Simulation summary

According to HISS, an O vacancy near the interface of amorphous HfO2 on monolayer WSe2 (5.2 Å into the amorphous HfO2 from interface 1, at a site bonded to 4 Hf) (remark: one site in one model; shallow levels aren't counted; a nearby site is lower; a lower state of another sort isn't counted; a lower structure may be missing) has a stable charge state with the Fermi level at the VBM of monolayer WSe$_2$ of 2 e and a charge state with the lowest formation energy for E$_F$ at the CBM of ML WSe$_2$ of 0.00 e.